optB88-vdW//r²SCAN+rVV10 gives the reaction [C5H9O2]* + MoO2Cl2 → Cl* + [C5H9O2]MoO2Cl at a full inhibitor layer of pivalic acid (bound by tBuCOOH + NH2* → C5H9O2* + NH3; 3.4 per nm²), less one molecule per cell, on amorphous Si$_{3}$N$_{4}$ film surface with NH$_{2}$ and NH site densities of 4.3 and 4.3 nm⁻², respectively (supercell area of 1.16 nm²) (remark: not checked against measurements; its edge-sharing tetrahedra may be unusually reactive; one patch of a glass that a learned potential made; the slab has a lower form) a final-state energy with products adsorbed, relative to reactants at infinite separation of -0.33 eV and a ΔE, separated reactants → separated products of 0.47 eV.
RPBE//rev-vdW-DF2 predicts that Ti(CH3CH(CH3)O)2 adsorbed on Al-terminated γ-TiAl(110) (remark: the same calculation in rev-vdW-DF2 missed its lab check; may include the slab's own magnetism) has a formation energy ΔE$_{f}$ with respect to solid titanium and gaseous CH$_{4}$, H$_{2}$O and H$_{2}$ of 2.61 eV.
optB88-vdW//rev-vdW-DF2 gives the reaction Ir(CH3CH(CH2)CH3)(CO)3* → Ir(CH3C(CH2)CH3)(CO)3* + H* on Al/Ir-terminated IrAl(110) (remark: the same calculation in rev-vdW-DF2 missed its lab check; further bonds break past the saddle) a forward barrier E$_{a}$,fwd, referenced to the adsorbed reactant of 0.66 eV.
DD-r²SCAN predicts that interstitial Ag in monoclinic HfO2 [P21/c] (net spin 1 μB at charge +2 and 0 μB at charge +1) (remark: such values missed their lab check) has a photon energy of vertical emission on electron capture at charge +2, if radiative of 3.11 eV and a vertical optical ionization energy, electron to the conduction band, initial charge state +1 of 6.10 eV.
r²SCAN gives an In atom (bonded to 6 O; 3.07 Å from the defect) at interstitial H (charge +1; as a hydroxyl; nearest metals Zn at 2.4 Å, Zn at 2.4 Å, Zn at 2.5 Å, Zn at 2.7 Å and Zn at 2.8 Å) in amorphous mixed oxide of indium, gallium and zinc in the atomic proportions 1:1:4 (remark: not checked against measurements; a learned potential made the glass; without the cell's charged background, about 0.2 eV higher per unit of positive charge; with the core hole its sign may differ) an initial-state indium 1s core-electron binding energy minus its mean value in the film without defects of 0.16 eV and an initial-state contribution to the In 1s binding energy shift, referenced to the same atom with no defect present of 0.23 eV.
r²SCAN with half a core hole predicts that an O atom (neighbours Ga at 1.90 Å (which has 6 O), Zn at 1.96 Å (5 O), In at 2.02 Å (5 O); 3.18 Å from the defect) at an O vacancy (charge +2; the missing O was bonded to 3 In and 1 Zn; nearest metals In at 2.4 Å, In at 2.6 Å, Zn at 2.6 Å, In at 2.7 Å and In at 3.3 Å) in amorphous In-Ga-Zn oxide (In:Ga:Zn = 4:1:1) (1 eV broadening, energy scale calibrated to ZnO's measured peak) (remark: not checked against measurements; a learned potential made the glass) has an O K-edge absorption intensity at the top of peak 1 of 3 (as a cross section) of 1.11 Mb, an O K-edge XANES peak height (absolute cross section, 2nd of 3 peaks) of 0.79 Mb and an O K-edge XANES intensity at the top of peak 3 of 3 (as a cross section) of 0.83 Mb.
RPBE//rev-vdW-DF2 predicts that the reaction Rh(cod)(Cp)* + O* → Rh(cyclo[CCH2CH2CHCHCH2CH2CH])(Cp)* + OH* on Rh(211) (cod: 1,5-cyclooctadiene) has a reaction barrier referenced to the separately adsorbed reactants of 0.90 eV.
PBE0-D3(BJ)//ωB97X-D3(BJ) gives the gas-phase dissociative electron attachment e⁻ + V(O)H2 → V(O)H + H⁻ (remark: not checked against measurements) a reaction threshold energy from thermochemistry at 0 K of 1.70 eV.
ωB97X-D3(BJ) gives gaseous Zn(SiMe3)2⁺ (doublet, cation of: bis(trimethylsilyl)zinc) a center-to-ligand Zn-Si separation of 2.508 Å and a Si–Zn–Si interatomic angle of 179 degrees.
r²SCAN+rVV10 predicts that a rhodium film strained to the in-plane lattice constant of bare, tantalum-terminated θ-TaN(0001) (film thickness of 3 monolayers) (remark: the slab's magnetism may be an artefact) has a work function, φ of 4.73 eV, a d$_{min}$(first layer–Ta_sub) of 2.70 Å, a mean Bader charge per first-layer atom of -0.51 e, a surface-layer spin moment per atom, magnitude, from Hirshfeld analysis of 1.48 μ_B and a top-layer d-band center, ε$_{d}$ − E$_{F}$ of -1.67 eV.
DD-PBE0 gives N on O's site in amorphous In-Ga-Zn oxide (In:Ga:Zn = 3:2:1) (at an O site originally bonded to Ga at 1.84 Å, In at 2.08 Å, In at 2.11 Å, Fermi level at the conduction band minimum, against ½N2 and ½O2) (remark: a learned potential made the glass; not checked against measurements, and a related check on crystals missed; one site in one model) a formation energy of the defect in the +1 charge state of 5.53 eV and a formation energy of the defect in the -1 charge state of 4.07 eV.
PBE0-D3(BJ) on r²SCAN+rVV10 geometries gives the reaction La-O + NH3 → La-NH2 + H-O of one molecule with one La-O bond in non-crystalline LaAlO$_{3}$ (at one typical 2.45 Å bond of the attacked LaO6 unit, leaving-group O attached to 1 Al and 3 La, its other bonds at 99°, 112° and 121° to this one) (remark: a learned potential made the glass; the attacked bond doesn't fully break) a calculated E$_{g}$ (supercell, Γ, product state) of 5.87 eV.
B3LYP-D4/C-PCM predicts that the second saddle point on the pathway for aqueous-phase Si–N cleavage by H$_{2}$SO$_{4}$ in a SiF$_{3}$–N(SiH$_{3}$)$_{2}$ cluster representing silicon nitride (3 further explicit waters, etchant at 1 mol/L, its parts already together, associative path; at this point: H transfer) has a Si–N distance to the leaving group of 1.793 Å and an abs(ν$_{imag}$) of 1011 1/cm.
ωB97M-V/SMD//B3LYP-D4 predicts that acid hydrolysis of the Si–N bond in the silicon nitride cluster model Si(NH$_{2}$)$_{2}$F-NH$_{2}$ by H$_{3}$O⁺ in aqueous solution (3 extra explicit H2O, [etchant] = 1 M, associative pathway) (remark: this method missed its lab check) has an electronic energy of the entrance-channel complex relative to the separated-reactant asymptote of -73.6 kJ mol⁻¹, an E$_{el}$(TS1, Si-O formation) − E$_{el}$(separated reactants) of -63.5 kJ mol⁻¹, an electronic energy of the first intermediate (adduct) relative to the separated reactants of -103.6 kJ mol⁻¹, an E$_{el}$(INT2, adduct) − E$_{el}$(separated reactants) of -104.8 kJ mol⁻¹, an electronic energy of TS2 (H transfer) relative to the separated reactants of -87.8 kJ mol⁻¹ and a ΔE(IM3, adduct) relative to separated reactants of -102.1 kJ mol⁻¹.
LAK on r²SCAN geometries gives an In atom (bonded to 6 O; 2.50 Å from the defect) at interstitial H (charge +1; as a hydroxyl; nearest metals In at 2.5 Å, In at 2.7 Å, Ga at 3.0 Å, In at 3.2 Å and In at 3.3 Å) in amorphous In-Ga-Zn oxide (In:Ga:Zn = 1:4:1) (remark: such values missed their lab check, which had only other elements; a learned potential made the glass) a ¹¹⁵In NQCC (C_Q) of -122 MHz.
RPBE//r²SCAN+rVV10 gives OH-covered am-InGaZnO$_{4}$ in a rearranged geometry, with 6.9 × 10¹⁴ OH/cm² replaced by Cl (cell area 1.16 nm²) (remark: a rebuilt layer, which a real surface needn't reach; one patch of a glass that a learned potential made) a ΔV$_{vac}$ relative to the unmodified surface, referenced to the bulk-like potential in the slab interior of 1.57 eV.
r²SCAN+rVV10 gives a (001)-oriented TiO$_{2}$/ZrO$_{2}$ superlattice in the rutile structure (3/3 cation-layer stacking, stress-free Amm2 structure, axes of the ideal rutile cell, a ≤ b) (remark: not checked against measurements; the cell is polar, so this may be a frozen ferroelectric's response; undoped rutile TiO2 comes out much too soft) an ionic polarization calculated from formal charges of 7.3 μC/cm2.
r²SCAN gives aluminum-doped Ga$_{0.75}$Sc$_{0.25}$N, hexagonal BN-like polymorph with planarity enforced, 33.3% cation-site doping (fully relaxed, single Ga$_{20}$Al$_{16}$Sc$_{12}$N$_{48}$ SQS) (remark: not checked against measurements) a ΔE vs. wurtzite (B4) of 220.4 meV per formula unit.
PBEsol on r²SCAN geometries gives the recoil ejection of Si from the surface of bare p(2×2)-reconstructed Si$_{0.5}$Ge$_{0.5}$(100) surface with buckled dimers (Si sitting 0.88 Å below the top atom, 3-fold coordinated to substrate Ge, kicked straight out along the normal, lateral cell area 1.22 nm², 0 K) (remark: not checked against measurements) an E$_{removal}$ (neutral Si to infinite separation, unrelaxed) of 6.21 eV.
ωB97M-V//ωB97X-D3(BJ) gives gaseous TaCl4(OMe) (name: tetrachloro(methoxo)tantalum) a Cl 3p weight in the hole orbital created by vertical ionization of 99 % and a root-mean-square orbital radius r$_{rms}$ of the electron removed by vertical ionization of 2.0 Å.
ωB97X-D3(BJ) predicts that gaseous AlMePh⁻ (singlet, anion of: methyl(phenyl)aluminium) has a shortest center-to-ligand Al-C distance of 2.045 Å, a longest center-to-ligand Al–C distance of 2.074 Å and a C–Al–C interatomic angle of 98 degrees.
r²SCAN ΔSCF on r²SCAN+rVV10 geometries gives a C atom (in C12H13Ru; bonded to H, 2 C and Ru; C-C 1.44 to 1.52 Å, C-Ru 2.19 Å) of reacted (benzene)(1,3-cyclohexadiene)ruthenium (split into C12H13Ru (on Ru) and H (on Ru)) on bare Ru(0001) (coverage 0.99 per nm²) (remark: its lab check passed, but had no case like this; other products may be lower) a C 1s core-level binding energy relative to E$_{F}$ (calibrated against one experimental peak) of 283.76 eV.
rev-vdW-DF2 predicts that the elementary step SiH$_{2}$Cl$_{2}$* + * → SiH$_{2}$Cl* + Cl* on tetragonal WSi$_{2}$(112) with Si termination has a r(Cl···Si) of the scissile bond in the transition structure of 2.17 Å, an imaginary frequency of the transition state (magnitude, rigid slab) of 114 1/cm, a net atomic Bader charges summed over the adsorbate in the transition state of -0.29 e and a ZPE difference between transition state and initial state of -0.02 eV.
binary-encounter-Bethe (BEB) theory on Hartree-Fock orbitals with an ωB97M-V threshold gives gaseous TaCl4Br (name: bromotetrachlorotantalum) (remark: not checked against measurements; Hartree-Fock's electronic state may differ from DFT's) a maximum total electron ionization cross section σ$_{max}$ of 18.9 Å² and an electron energy at which the ionization cross section peaks of 72 eV.
ωB97M-V//PBE0-D3(BJ) predicts that the gas-phase reaction Lu(NEtMe)3 → LuH(NEtMe)2 + MeN=CHMe (remark: not checked against measurements; the saddle lies below the separated products) has a one-step enthalpy of the transition state relative to the reactants at 298 K of 80.3 kJ mol⁻¹, a single-step Gibbs free energy barrier at 298 K and 1 bar of 80 kJ mol⁻¹, a single-step Gibbs free energy barrier at 500 K and 1 bar of 79 kJ mol⁻¹ and a single-step Gibbs free energy barrier at 700 K and 1 bar of 78 kJ mol⁻¹.
r²SCAN ΔSCF on r²SCAN+rVV10 geometries predicts that a surface Mo atom (bonded to 10 Mo, and to P and Cl of the adsorbate; 0.1 Å above the adsorbate-free surface's top heavy atom) beside reacted PCl3 (split into P (on Mo) and 3 × Cl (on Mo)) on clean Mo(110) surface (surface concentration Γ = 0.89 nm⁻²) (remark: its lab check passed, but had no case like this; other products may be lower) has a Mo 3d5/2 core-level binding energy relative to E$_{F}$ (calibrated against one experimental peak) of 227.86 eV, a Mo 3d5/2 chemical shift referenced to the substrate's own Mo 3d5/2 line of -0.04 eV, an initial-state contribution to the Mo 3d5/2 core-level shift relative to the substrate peak of 0.07 eV and a final-state (screening) contribution to the Mo 3d5/2 binding energy shift from the substrate line of -0.11 eV.
r²SCAN-D4//ωB97X-D3(BJ) gives the product complex of the gas-phase reaction Si(OCH3)3(CH2CH2CH3) + B(OH)(OSiH3)2 → Si(OCH3)2(CH2CH2CH3)(OB(OSiH3)2) + CH3OH (singlet; second reactant: a molecular model of boron's hydroxyl; surface modeled: silica) (remark: not checked against measurements) a ΔH(298 K) relative to separated reactants of -43.7 kJ mol⁻¹.
LAK on r²SCAN geometries gives an O atom (bonded to 1 In and 3 Zn; 3.55 Å from the defect) at an O vacancy (charge +2; the missing O was bonded to 4 Zn; nearest metals Zn at 1.9 Å, Zn at 2.0 Å, Zn at 2.1 Å, Zn at 2.5 Å and Zn at 2.9 Å) in amorphous indium-zinc oxide (1:5 In:Zn) (remark: such values missed their lab check; a learned potential made the glass; the sign means little, as η is near 1) a ¹⁷O NMR quadrupolar coupling parameter C_Q of 1.70 MHz.
PW6B95-D3(BJ)//ωB97X-D3(BJ) gives the product adduct in the gas-phase ligand-exchange reaction of VCl$_{4}$ with Al(CH$_{3}$)$_{3}$ to give V(CH$_{3}$)Cl$_{3}$ and Al(CH$_{3}$)$_{2}$Cl (multiplicity: doublet) (remark: not checked against measurements) a ΔH(298 K) relative to separated reactants of -116.4 kJ mol⁻¹.
r²SCAN+rVV10 on rescaled rev-vdW-DF2 geometries predicts that Ge in place of one Si atom 3.8 Å below the Co/Si-terminated CoSi2(110) surface (remark: the same calculation in rev-vdW-DF2 missed its lab check on pure metals) has a substitutional formation energy E$_{form}$ (Ge supplied by solid germanium, Si removed to solid silicon) of 0.72 eV.
B3LYP-D4/C-PCM with no outer waters predicts that aqueous [Ga(CH3S)(H2O)5]²⁺ (octahedral, singlet, ligand bound by 1 thiol S; ligand, in any protonation state: methanethiolate) has a bond length from Ga to the ligand's thiol S of 2.266 Å, a shortest Ga–O(water) distance of 2.050 Å and a longest Ga–OH2 bond length of 2.077 Å.
r²SCAN+rVV10 gives the reaction MoCl5 → MoCl4* + Cl* at a full inhibitor layer of acetylacetone (enol) (bound by Hacac → C5H7O2* + ½ H2; 3.4 per nm²), less one molecule per cell, on TiN(100) (clean surface) (supercell area of 1.78 nm²) (remark: an unconfirmed saddle) a length of the reacting Mo–Cl bond in the transition-state structure of 2.47 Å, a length of the reacting Mo–Ti bond in the transition-state structure of 3.41 Å and a length of the reacting Cl–Ti bond in the transition-state structure of 4.30 Å.